Calculated properties

a-InGaO (In:Ga = 1:1), O atom (bonded to 2 In and 1 Ga at 1.84 to 2.23 Å), pristine, quenched model 2 by HSE06 on r²SCAN geometries (remark: such values missed their lab check; a learned potential made the glass; the sign means little, as η is near 1) → ¹⁷O quadrupole coupling C_Q (eQV_zz/h) 4.39 MHz
a-In–Ga–Zn–O with cation ratio In:Ga:Zn = 3:1:1, O atom (bonded to 2 In and 2 Zn; 3.81 Å from the defect) at an O vacancy (charge +2; the missing O was bonded to 3 In; nearest metals In at 2.1 Å, In at 2.2 Å, In at 2.3 Å, In at 3.2 Å and In at 3.3 Å) by LAK on r²SCAN geometries (remark: such values missed their lab check; a learned potential made the glass) → ¹⁷O quadrupole coupling C_Q (eQV_zz/h) 2.11 MHz
amorphous In-Ga-Zn oxide (In:Ga:Zn = 2:3:1), O atom (neighbours Ga at 1.90 Å (which has 5 O), Ga at 2.01 Å (5 O), In at 2.17 Å (6 O), Ga at 2.19 Å (5 O); 2.4 Å from the defect) at an O vacancy (charge +2; the missing O was bonded to 1 In and 2 Ga; nearest metals In at 2.1 Å, Ga at 2.3 Å, Ga at 2.5 Å, Ga at 2.6 Å and Ga at 3.5 Å) by r2SCAN meta-GGA (remark: such values missed their lab check; a learned potential made the glass) → ¹⁷O quadrupole coupling C_Q (eQV_zz/h) 4.31 MHz, electric-field-gradient (EFG) asymmetry η 0.18
amorphous In-Ga oxide (In:Ga = 1:2), O atom (bonded to 3 In and 1 Ga; 3.11 Å from the defect) at interstitial H (charge -1; as H on metal; nearest metals Ga at 1.5 Å, In at 3.0 Å, In at 3.0 Å, Ga at 3.1 Å and Ga at 3.2 Å) by HSE06 on r²SCAN geometries (remark: such values missed their lab check; a learned potential made the glass; usually not the lowest form at this charge) → ¹⁷O quadrupole coupling C_Q (eQV_zz/h) 1.75 MHz
amorphous In-Ga-Zn oxide (In:Ga:Zn = 3:1:2), O atom (bonded to 3 In and 1 Zn at 1.97 to 2.23 Å), defect-free, quenched sample 4 by HSE06 on r²SCAN geometries (remark: such values missed their lab check; a learned potential made the glass) → ¹⁷O quadrupole coupling C_Q (eQV_zz/h) 1.43 MHz
a-In–Ga–Zn–O with cation ratio In:Ga:Zn = 4:2:3, O atom (bonded to 3 In and 1 Zn; 3.95 Å from the defect) at an O vacancy (charge 0; the missing O was bonded to 4 In; nearest metals In at 2.2 Å, In at 2.2 Å, In at 2.4 Å, In at 2.4 Å and In at 3.1 Å) by r2SCAN meta-GGA (remark: such values missed their lab check; a learned potential made the glass) → ¹⁷O quadrupole coupling C_Q (eQV_zz/h) 3.10 MHz, electric-field-gradient (EFG) asymmetry η 0.44
a-In–Ga–Zn–O with cation ratio In:Ga:Zn = 10:1:1, O atom (bonded to 3 In; 2.48 Å from the defect) at interstitial H (charge -1; as H on metal; nearest metals In at 2.0 Å, In at 2.0 Å, In at 2.5 Å, In at 3.0 Å and Zn at 3.1 Å) by r2SCAN meta-GGA (remark: such values missed their lab check; a learned potential made the glass; usually not the lowest form at this charge) → ¹⁷O quadrupole coupling C_Q (eQV_zz/h) 7.07 MHz, electric-field-gradient (EFG) asymmetry η 0.41
a-InGaO (In:Ga = 3:1), O atom (bonded to 4 In at 2.16 to 2.28 Å), pristine, quenched model 2 by r2SCAN meta-GGA (remark: such values missed their lab check; a learned potential made the glass) → ¹⁷O quadrupole coupling C_Q (eQV_zz/h) 1.51 MHz, electric-field-gradient (EFG) asymmetry η 0.89
a-In–Ga–Zn–O with cation ratio In:Ga:Zn = 1:1:2, O atom (bonded to 2 In and 1 Ga; 3.22 Å from the defect) at an O vacancy holding one H (charge -1; as H on metal; the missing O was bonded to 1 In, 1 Ga and 2 Zn; nearest metals Zn at 1.9 Å, Zn at 1.9 Å, In at 2.5 Å, Ga at 2.9 Å and In at 3.4 Å) by HSE06 on r²SCAN geometries (remark: such values missed their lab check; a learned potential made the glass; it may ionize in a larger cell; metals trap two of the electrons, and in HSE06 such forms are almost never as stable as charge +1; includes a lasting rearrangement of the glass) → ¹⁷O quadrupole coupling C_Q (eQV_zz/h) 5.18 MHz
reduced-density amorphous InGaZnO₄ (ρ = 4.75 g cm⁻³), O atom (bonded to 2 In and 1 Ga; 2.34 Å from the defect) at interstitial H (charge +1; as a hydroxyl; nearest metals In at 2.5 Å, In at 2.6 Å, In at 2.7 Å, Zn at 2.9 Å and Ga at 3.2 Å) by r2SCAN meta-GGA (remark: such values missed their lab check; a learned potential made the glass) → ¹⁷O quadrupole coupling C_Q (eQV_zz/h) 4.91 MHz, electric-field-gradient (EFG) asymmetry η 0.34
a-In–Ga–Zn–O with cation ratio In:Ga:Zn = 4:1:1, O atom (bonded to 3 In at 2.07 to 2.11 Å), pristine, quenched model 1 by HSE06 on r²SCAN geometries (remark: such values missed their lab check; a learned potential made the glass) → ¹⁷O quadrupole coupling C_Q (eQV_zz/h) 5.41 MHz
Ga₂O₃ with an amorphous structure, O atom (bonded to 3 Ga; 3.39 Å from the defect) (the higher in coupling of 2 such) at an O vacancy (charge 0; the missing O was bonded to 3 Ga; nearest metals Ga at 1.7 Å, Ga at 1.9 Å, Ga at 3.1 Å, Ga at 3.2 Å and Ga at 3.7 Å) by LAK on r²SCAN geometries (remark: such values missed their lab check; a learned potential made the glass; includes a lasting rearrangement of the glass) → ¹⁷O quadrupole coupling C_Q (eQV_zz/h) 5.74 MHz
a-In–Ga–Zn–O with cation ratio In:Ga:Zn = 1:2:1, O atom (bonded to 1 In and 2 Ga at 1.90 to 2.06 Å), pristine, quenched model 2 by LAK on r²SCAN geometries (remark: such values missed their lab check; a learned potential made the glass) → ¹⁷O quadrupole coupling C_Q (eQV_zz/h) 4.38 MHz
a-In–Ga–Zn–O with cation ratio In:Ga:Zn = 2:1:1, O atom (bonded to 2 In and 2 Zn; 2.44 Å from the defect) at interstitial H (charge -1; as a hydroxyl; nearest metals In at 2.5 Å, Zn at 2.6 Å, Ga at 2.6 Å, In at 2.6 Å and In at 3.0 Å) by LAK on r²SCAN geometries (remark: such values missed their lab check; a learned potential made the glass; it may ionize in a larger cell; metals trap two of the electrons, and in HSE06 such forms are almost never as stable as charge +1; includes a lasting rearrangement of the glass; the sign means little, as η is near 1) → ¹⁷O quadrupole coupling C_Q (eQV_zz/h) -1.30 MHz
amorphous In-Ga-Zn oxide (In:Ga:Zn = 1:3:2), O atom (bonded to 1 In and 2 Ga; 3.51 Å from the defect) at interstitial H (charge +1; as a hydroxyl; nearest metals Ga at 2.5 Å, In at 2.6 Å, Zn at 2.7 Å, Ga at 2.9 Å and Ga at 3.3 Å) by HSE06 on r²SCAN geometries (remark: such values missed their lab check; a learned potential made the glass) → ¹⁷O quadrupole coupling C_Q (eQV_zz/h) 5.79 MHz
a-InZnO (In:Zn = 1:5), O atom (bonded to 4 Zn; 3.43 Å from the defect) (the lower in coupling of 2 such) at an O vacancy (charge +2; the missing O was bonded to 4 Zn; nearest metals Zn at 1.9 Å, Zn at 2.0 Å, Zn at 2.1 Å, Zn at 2.5 Å and Zn at 2.9 Å) by LAK on r²SCAN geometries (remark: such values missed their lab check; a learned potential made the glass) → ¹⁷O quadrupole coupling C_Q (eQV_zz/h) -1.80 MHz
a-In–Ga–Zn–O with cation ratio In:Ga:Zn = 1:1:4, O atom (bonded to 1 In and 3 Zn; 3.17 Å from the defect) at an O vacancy holding one H (charge -1; as H on metal; the missing O was bonded to 1 In, 1 Ga and 2 Zn; nearest metals Zn at 1.6 Å, In at 1.6 Å, Zn at 2.1 Å, Zn at 2.4 Å and Ga at 2.9 Å) by r2SCAN meta-GGA (remark: such values missed their lab check; a learned potential made the glass; it may ionize in a larger cell; metals trap two of the electrons, and in HSE06 such forms are almost never as stable as charge +1) → ¹⁷O quadrupole coupling C_Q (eQV_zz/h) 3.06 MHz, electric-field-gradient (EFG) asymmetry η 0.40
a-In–Ga–Zn–O with cation ratio In:Ga:Zn = 2:2:1, O atom (bonded to 2 In and 1 Ga; 3.21 Å from the defect) at interstitial H (charge -1; as H on metal; nearest metals In at 1.7 Å, In at 3.1 Å, In at 3.2 Å, Ga at 3.4 Å and Ga at 3.5 Å) by HSE06 on r²SCAN geometries (remark: such values missed their lab check; a learned potential made the glass; usually not the lowest form at this charge; includes a lasting rearrangement of the glass) → ¹⁷O quadrupole coupling C_Q (eQV_zz/h) 5.36 MHz
a-In–Ga–Zn–O with cation ratio In:Ga:Zn = 2:1:2, O atom (bonded to 1 Ga and 3 Zn at 1.81 to 2.07 Å), pristine, quenched model 1 by r²SCAN with semicore states (remark: such values missed their lab check; a learned potential made the glass) → ¹⁷O quadrupole coupling C_Q (eQV_zz/h) 2.64 MHz
a-In–Ga–Zn–O with cation ratio In:Ga:Zn = 1:3:6, O atom (bonded to 3 Ga at 1.83 to 2.05 Å), pristine, quenched model 3 by HSE06 on r²SCAN geometries (remark: such values missed their lab check; a learned potential made the glass) → ¹⁷O quadrupole coupling C_Q (eQV_zz/h) 5.57 MHz
amorphous In-Zn oxide (In:Zn = 1:3), O atom (bonded to 1 In and 3 Zn; 3.06 Å from the defect) at an O vacancy holding one H (charge +1; as H on metal; the missing O was bonded to 2 In and 2 Zn; nearest metals Zn at 1.8 Å, Zn at 2.3 Å, In at 2.5 Å, In at 2.6 Å and Zn at 2.8 Å) by HSE06 on r²SCAN geometries (remark: such values missed their lab check; a learned potential made the glass; the sign means little, as η is near 1) → ¹⁷O quadrupole coupling C_Q (eQV_zz/h) 2.26 MHz
a-InZnO (In:Zn = 1:1), O atom (bonded to 2 In and 2 Zn at 1.94 to 2.25 Å), pristine, quenched model 2 by HSE06 on r²SCAN geometries (remark: such values missed their lab check; a learned potential made the glass) → ¹⁷O quadrupole coupling C_Q (eQV_zz/h) 1.31 MHz
a-GaZnO (Ga:Zn = 5:1), O atom (bonded to 2 Ga and 1 Zn; 2.79 Å from the defect) at interstitial H (charge +1; as a hydroxyl; nearest metals Ga at 2.5 Å, Zn at 2.6 Å, Ga at 2.8 Å, Ga at 3.4 Å and Zn at 3.5 Å) by r2SCAN meta-GGA (remark: such values missed their lab check; a learned potential made the glass; includes a lasting rearrangement of the glass) → ¹⁷O quadrupole coupling C_Q (eQV_zz/h) 5.98 MHz, electric-field-gradient (EFG) asymmetry η 0.71
amorphous In-Ga-Zn oxide (In:Ga:Zn = 2:1:3), O atom (bonded to 1 Ga and 2 Zn at 1.89 to 2.02 Å), defect-free, quenched sample 1 by LAK on r²SCAN geometries (remark: such values missed their lab check; a learned potential made the glass; the sign means little, as η is near 1) → ¹⁷O quadrupole coupling C_Q (eQV_zz/h) -1.96 MHz